Simulation summary

We ran r2SCAN+rVV10 with HSE06 band edges on the Zr_Y defect in orthorhombic CsYCdSe3 (Cmcm) (Δμ at the growth limit of lowest defect ΔHf) and found that its formation energy in the +1 charge state with the Fermi level at the valence band maximum is -1.08 eV, its formation energy in the 0 charge state with the Fermi level at the valence band maximum is 0.92 eV, its formation energy in the -1 charge state with the Fermi level at the valence band maximum is 3.79 eV, its formation energy in the -2 charge state with the Fermi level at the valence band maximum is 7.06 eV and its formation energy in the -3 charge state with the Fermi level at the valence band maximum is 10.67 eV.

When the Mg_Sc defect in delafossite CuScO2 (R-3m) (Δμ at the growth limit of lowest defect ΔHf) is calculated with r2SCAN with HSE06 band edges (remark: further charges may be stable), the formation energy in the -1 charge state with the Fermi level at the valence band maximum is 1.10 eV.

We ran r2SCAN with HSE06 band edges on Pb on Bi's site in BiScO3 (C2/c) (in the growth that favours it most) and found that its formation energy in the +1 charge state with the Fermi level at the valence band maximum is -0.24 eV and its formation energy in the -1 charge state with the Fermi level at the valence band maximum is 2.18 eV.

We ran r2SCAN with HSE06 band edges on the v_S defect in tetragonal B2CS (I-42d) (Δμ at the growth limit of lowest defect ΔHf) (remark: further charges may be stable) and found that its formation energy in the +2 charge state with the Fermi level at the valence band maximum is 1.49 eV, its formation energy in the +1 charge state with the Fermi level at the valence band maximum is 1.85 eV and its formation energy in the 0 charge state with the Fermi level at the valence band maximum is 2.74 eV.

We ran r2SCAN with HSE06 band edges on the F_O defect in orthorhombic Ca3SiO (Imma) (Δμ at the growth limit of lowest defect ΔHf) and found that its formation energy in the +1 charge state with the Fermi level at the valence band maximum is 0.25 eV and its formation energy in the 0 charge state with the Fermi level at the valence band maximum is 0.84 eV.

When the C_O defect in barium tetragermanate-type BaSi4O9 (P321) (6g position, fractional coordinates 0.26, 0.74, 0.68, growth environment where the defect forms most readily) is calculated with r2SCAN with HSE06 band edges, the formation energy in the +2 charge state with the Fermi level at the valence band maximum is -1.12 eV, the formation energy in the +1 charge state with the Fermi level at the valence band maximum is 1.13 eV, the formation energy in the -1 charge state with the Fermi level at the valence band maximum is 7.94 eV and the formation energy in the -2 charge state with the Fermi level at the valence band maximum is 12.70 eV.

When N on O's site in inverse spinel Zn2SnO4 (Imma) (site 8i at 0.23 0.25 0.0, in the growth that favours it most) is calculated with r2SCAN with HSE06 band edges, the formation energy in the 0 charge state with the Fermi level at the valence band maximum is 2.79 eV and the formation energy in the -1 charge state with the Fermi level at the valence band maximum is 4.34 eV.

We ran r2SCAN with HSE06 band edges on the v_Ge defect in tetragonal Cd2GeSiP4 (I-4) (Δμ at the growth limit of lowest defect ΔHf) and found that its formation energy in the +3 charge state with the Fermi level at the valence band maximum is 1.51 eV, its formation energy in the +2 charge state with the Fermi level at the valence band maximum is 1.00 eV, its formation energy in the +1 charge state with the Fermi level at the valence band maximum is 1.62 eV, its formation energy in the 0 charge state with the Fermi level at the valence band maximum is 2.25 eV, its formation energy in the -1 charge state with the Fermi level at the valence band maximum is 3.86 eV and its formation energy in the -3 charge state with the Fermi level at the valence band maximum is 7.16 eV.

When the Mg_Li defect in monoclinic Li4Ca2MgSi2N6 (C2/m) (Δμ at the growth limit of lowest defect ΔHf) is calculated with r2SCAN with HSE06 band edges (remark: further charges may be stable), the formation energy in the +1 charge state with the Fermi level at the valence band maximum is -1.89 eV.

When interstitial Cu in ilmenite-type CuVO3 (R-3) (in the growth that favours it most) is calculated with r2SCAN with HSE06 band edges, the formation energy in the +1 charge state with the Fermi level at the valence band maximum is 1.38 eV and the formation energy in the 0 charge state with the Fermi level at the valence band maximum is 2.43 eV.

When the Mg_Sc defect in orthorhombic Sc2TeS2 (Immm) (Δμ at the growth limit of lowest defect ΔHf) is calculated with r2SCAN+rVV10 with HSE06 band edges (remark: further charges may be stable), the formation energy in the 0 charge state with the Fermi level at the valence band maximum is 1.26 eV and the formation energy in the -1 charge state with the Fermi level at the valence band maximum is 1.31 eV.

We ran r2SCAN with HSE06 band edges on the Cd_K defect in orthorhombic K2CdO2 (Pbcn) (Δμ at the growth limit of lowest defect ΔHf) (remark: further charges may be stable) and found that its formation energy in the +1 charge state with the Fermi level at the valence band maximum is -1.51 eV and its formation energy in the -1 charge state with the Fermi level at the valence band maximum is 3.64 eV.

When the Re_C defect in 4H-SiC (P63mc) (2a site at x = 0, y = 0, z = 0.19, growth conditions giving the lowest defect formation energy) is calculated with r2SCAN with HSE06 band edges (remark: further charges may be stable), the formation energy in the +3 charge state with the Fermi level at the valence band maximum is 5.25 eV, the formation energy in the +2 charge state with the Fermi level at the valence band maximum is 5.66 eV, the formation energy in the +1 charge state with the Fermi level at the valence band maximum is 6.56 eV, the formation energy in the 0 charge state with the Fermi level at the valence band maximum is 8.50 eV and the formation energy in the -1 charge state with the Fermi level at the valence band maximum is 11.04 eV.

We ran r2SCAN with HSE06 band edges on the H_i defect in cubic Ga4As3P (P-43m) (Δμ at the growth limit of lowest defect ΔHf) and found that its formation energy in the +1 charge state with the Fermi level at the valence band maximum is 1.25 eV, its formation energy in the 0 charge state with the Fermi level at the valence band maximum is 2.56 eV and its formation energy in the -1 charge state with the Fermi level at the valence band maximum is 3.30 eV.

We ran r2SCAN with HSE06 band edges on O vacancy in Ba2InTaO6 (Fm-3m) (in the growth that favours it most) (remark: further charges may be stable) and found that its formation energy in the +2 charge state with the Fermi level at the valence band maximum is -4.32 eV, its formation energy in the +1 charge state with the Fermi level at the valence band maximum is -1.34 eV, its formation energy in the 0 charge state with the Fermi level at the valence band maximum is 1.73 eV, its formation energy in the -1 charge state with the Fermi level at the valence band maximum is 6.84 eV and its formation energy in the -2 charge state with the Fermi level at the valence band maximum is 12.14 eV.

When the Sr_i defect in orthorhombic SrB2O4 (Pbcn) (Δμ at the growth limit of lowest defect ΔHf) is calculated with r2SCAN with HSE06 band edges (remark: further charges may be stable), the formation energy in the +2 charge state with the Fermi level at the valence band maximum is -3.92 eV, the formation energy in the +1 charge state with the Fermi level at the valence band maximum is 1.17 eV and the formation energy in the 0 charge state with the Fermi level at the valence band maximum is 6.55 eV.

We ran r2SCAN+rVV10 with HSE06 band edges on the v_Mo defect in tetragonal Cu2MoSe4 (P-42m) (Δμ at the growth limit of lowest defect ΔHf) and found that its formation energy in the +1 charge state with the Fermi level at the valence band maximum is 1.50 eV, its formation energy in the 0 charge state with the Fermi level at the valence band maximum is 1.81 eV, its formation energy in the -1 charge state with the Fermi level at the valence band maximum is 2.75 eV and its formation energy in the -2 charge state with the Fermi level at the valence band maximum is 4.32 eV.

We ran r2SCAN with HSE06 band edges on the Cl_i defect in orthorhombic LiCl·H2O (Cmcm) (Δμ at the growth limit of lowest defect ΔHf) and found that its formation energy in the +1 charge state with the Fermi level at the valence band maximum is 0.77 eV, its formation energy in the 0 charge state with the Fermi level at the valence band maximum is 2.92 eV and its formation energy in the -1 charge state with the Fermi level at the valence band maximum is 5.94 eV.

When the v_Nd defect in monoclinic NdEr3S6 (P21/m) (Δμ at the growth limit of lowest defect ΔHf) is calculated with r2SCAN with HSE06 band edges (remark: further charges may be stable), the formation energy in the +1 charge state with the Fermi level at the valence band maximum is 1.70 eV, the formation energy in the -1 charge state with the Fermi level at the valence band maximum is 2.92 eV and the formation energy in the -3 charge state with the Fermi level at the valence band maximum is 4.82 eV.

We ran r2SCAN+rVV10 with HSE06 band edges on the Al_Zn defect in rhombohedral Zn2TeSe (R3m) (3a site at x = 0, y = 0, z = 0, growth conditions giving the lowest defect formation energy) and found that its formation energy in the +1 charge state with the Fermi level at the valence band maximum is -0.73 eV and its formation energy in the 0 charge state with the Fermi level at the valence band maximum is 0.80 eV.

We ran r2SCAN with HSE06 band edges on Zn vacancy in Ca3Zn3Te2O12 (Ia-3d) (in the growth that favours it most) and found that its formation energy in the +4 charge state with the Fermi level at the valence band maximum is 0.74 eV, its formation energy in the +2 charge state with the Fermi level at the valence band maximum is 1.59 eV, its formation energy in the +1 charge state with the Fermi level at the valence band maximum is 2.83 eV, its formation energy in the -1 charge state with the Fermi level at the valence band maximum is 5.37 eV and its formation energy in the -2 charge state with the Fermi level at the valence band maximum is 7.37 eV.

When the Al_Mg defect in tetragonal MgHgCd2Se4 (I-42m) (Δμ at the growth limit of lowest defect ΔHf) is calculated with r2SCAN+rVV10 with HSE06 band edges, the formation energy in the +1 charge state with the Fermi level at the valence band maximum is -1.15 eV and the formation energy in the 0 charge state with the Fermi level at the valence band maximum is 0.44 eV.

We ran r2SCAN with HSE06 band edges on Fe on Zn's site in alpha-BaZn2As2 (Pnma) (site 4c at 0.1 0.25 0.05, in the growth that favours it most) (remark: further charges may be stable) and found that its formation energy in the +1 charge state with the Fermi level at the valence band maximum is 0.40 eV, its formation energy in the 0 charge state with the Fermi level at the valence band maximum is 0.53 eV, its formation energy in the -1 charge state with the Fermi level at the valence band maximum is 1.11 eV and its formation energy in the -2 charge state with the Fermi level at the valence band maximum is 2.59 eV.

When Al on Mg's site in Mg2SnGeP4 (I-4) (site 2a at 0 0 0, in the growth that favours it most) is calculated with r2SCAN with HSE06 band edges (remark: further charges may be stable), the formation energy in the +1 charge state with the Fermi level at the valence band maximum is -0.79 eV.